Simulation summary

compound & symmetry & system & theory & remark & result \\
\hline
4H-silicon carbide & - & Ni substitutional on Si ($\mathrm{Ni_{Si}}$), 4H polytype, charge -2, spin 1, on the hexagonal site of Si, about C3v symmetry, nucleus: C with 4 Si at 1.87 to 1.90 Å, 4.77 Å from the atom with the most spin, mean of 6 alike & r2SCAN on HSE06 geometries & - & spin density integrated over the atom's Voronoi cell 0.016 electrons \\
AlN(0001) with 3/4 ML NH$_{2}$ and 1/4 ML NH$_{3}$ on the top-layer Al atoms & - & (benzene)(1,3-cyclohexadiene)ruthenium adsorbed, 1.00 nm² supercell & transition-state theory on r2SCAN+rVV10 & not checked against measurements; the polar slab has an unscreened field & Arrhenius activation energy of molecular desorption at 250 °C 0.52 eV; log10 of the frequency factor for molecular desorption in s⁻¹ at 250 °C 17.3; log10 k$_{des}$ (k$_{des}$ in s⁻¹) for desorption of the intact molecule at 150 °C 11.1; log10 k$_{des}$ (k$_{des}$ in s⁻¹) for desorption of the intact molecule at 250 °C 12.3; log10 k$_{des}$ (k$_{des}$ in s⁻¹) for desorption of the intact molecule at 350 °C 13.1 \\
amorphous phase of Al$_{2}$SiO$_{5}$ & - & reaction Si-O + H2O → Si-OH + H-O of one molecule with one Si-O bond, at one typical 1.66 Å bond of the attacked SiO4 unit, leaving O shared by 1 Si and 2 Al, its other bonds at 106° and 116° to this one & PBE0-D3(BJ) on r2SCAN+rVV10 geometries & barely checked against measurements; a learned potential made the glass; other bonds change too; probably about 0.2 eV too low, to judge by coupled cluster on molecules; the search is unsure in glasses with a metal; the highest of 2 saddles; the attacked bond doesn't fully break; a higher saddle may lie on the way & transition-state energy relative to the gas-phase molecule and pristine glass 1.29 eV \\
(995)/($\bar{3}$ $\bar{3}$ 13) asymmetric tilt boundary with a Σ11 misorientation about [1$\bar{1}$0] in face-centred cubic Ir & - & - & RPBE & the same calculation in r2SCAN missed its lab check & grain boundary energy 1.236 J m-2 \\
the reaction N2H4* → NH2NH* + H* on Mo(110) precovered with 7.1 F per nm² & - & 1.12 nm² cell & RPBE//rev-vdW-DF2 & the layer rearranges into a higher form than its reference, and a lower one may exist; any barrier to entering the layer is left out & apparent activation barrier, referenced to the gas-phase reactant 0.21 eV \\
α-aluminum fluoride & R$\bar{3}$c, rhombohedral & O substitutional on F ($\mathrm{O_{F}}$), using elemental reference phases for the atomic chemical potentials & HSE06 & not checked against measurements & E$_{form}$ (E$_{F}$ at midgap) 3.78 eV; equilibrium charge state for a mid-gap Fermi level -1 e; formation energy at the VBM for charge state +1 2.02 eV; formation energy at the VBM for charge state 0 3.86 eV; formation energy at the VBM for charge state -1 9.05 eV \\
amorphous indium gallium oxide with an atomic In:Ga ratio of 2:1 & - & In atom (with a share of the trapped electrons; neighbours O at 2.09, 2.25, 2.35, 2.40, 2.42 and 2.46 Å; nearest metal In at 2.90 Å; 6.41 Å from the defect) at interstitial H (charge -1; as a hydroxyl; nearest metals Ga at 2.3 Å, In at 2.6 Å, Ga at 2.7 Å, In at 3.0 Å and Ga at 3.5 Å) & LAK ΔSCF on r2SCAN geometries & not checked against measurements; a learned potential made the glass; it may ionize in a larger cell; metals trap two of the electrons, and in HSE06 such forms are almost never as stable as charge +1; includes a lasting rearrangement of the glass; without the cell's charged background, about 0.2 eV higher per unit of positive charge & indium 3d core-level binding energy minus its mean value in the film without defects -0.62 eV \\
gas-phase ion-pair formation e⁻ + AsH(tBu) → As(tBu)⁺ (rearranged) + H⁻ + e⁻ & - & - & B2GP-PLYP-D3(BJ)//ωB97X-D3(BJ) & not checked against measurements & E$_{th}$ (thermochemical, 0 K) 10.15 eV \\